Simulation summary

| Formula | Space group | Method | Result |
|---|---|---|---|
| copper chromium disulfide (CuCrS2) | No. 166 | r2SCAN+DMFT at 600 K with no U on the anions | photon energy at which an insulator's DMFT absorption coefficient reaches 5 μm⁻¹ 1.4 eV; solar-weighted absorptance of the 200-nm-thick insulator film from dynamical mean-field theory 69 %; optical absorption coefficient α at λ = 633 nm (DMFT) 20.9 per μm; reflectance at a wavelength of 633 nm from dynamical mean-field theory 35 % |
| Rb2LiHgF6 | No. 225 | DFT (r2SCAN) | maximum on-site magnetic moment 0.29 μ_B; magnetization 0.08 T; abs(P(EF)) 100 %; energy of the lowest non-ferromagnetic order relative to the ferromagnetic state 17 meV per magnetic atom |